First-principles data

Crystal  System  Theory  Remark  Result
Σ7 (21-30)[0001] symmetric tilt grain boundary in hcp Ru  -  r2SCAN  not checked against measurements  work of separation (W<sub>sep</sub>) 5.22 J/m²
junction of two fcc Cu(111) electrodes with 12 S atoms per nm² between them  stacking from bottom to top, close-packed rows parallel, leads aligned  RPBE  the same calculation in r2SCAN missed its lab check; an idealized interface; the parted faces rebuild  interface-stack work of separation, weakest plane 0.22 J/m²